ωB97M-V/SMD//B3LYP-D4 run on the first transition state in the aqueous cleavage of the Si-O bond of Si(OH)2-O in the ring Si(OH)2O(SiH2O)2 (a cluster model of strained SiO2) by HF, 3 further explicit waters, etchant at 1 mol/L, associative path; at this point: Si-F forms and 2 H transfers finished: Wiberg bond index (WBI) for the Si-O bond to the departing group = 0.63, intrinsic atomic orbital partial charge on the central silicon atom = 1.90 e, net atomic charge of the leaving O from IAO population analysis = -1.03 e, Wiberg bond index of the forming Si–F bond = 0.24
DFT (r2SCAN) run on Ga₂O₃ (amorphous), O atom (bonded to 3 Ga; 2.71 Å from the defect) at interstitial H (charge -1; as H on metal; nearest metals Ga at 1.5 Å, Ga at 2.3 Å, Ga at 3.0 Å, Ga at 3.4 Å and Ga at 3.5 Å) (remark: such values missed their lab check; a learned potential made the glass; usually not the lowest form at this charge; includes a lasting rearrangement of the glass; the sign means little, as η is near 1) finished: ¹⁷O C_Q = -4.63 MHz, η (EFG) = 0.96
ωB97X-D3(BJ) run on gaseous Fe(allyl)2⁻, quartet, anion of: bis(allyl)iron (remark: a ground state's spin is unsure) finished: Hirshfeld charge on Fe = 0.10 e, Hirshfeld charge on each allyl ligand = -0.55 e, spin population (Hirshfeld) of the iron atom = 2.85, lowest Hirshfeld spin population on one allyl ligand = 0.07, highest Hirshfeld spin population on one allyl ligand = 0.08
ωB97M-V//ωB97X-D3(BJ) run on ligand redistribution TaCl₅(g) + SiH(CH₃)₃(g) → TaHCl₄(g) + SiCl(CH₃)₃(g) finished: Eckart tunnelling correction κ for the highest-energy TS at 100 °C = 1, Eckart tunnelling correction κ for the highest-energy TS at 200 °C = 1, Eckart tunnelling correction κ for the highest-energy TS at 300 °C = 1, Eckart tunnelling correction κ for the highest-energy TS at 400 °C = 1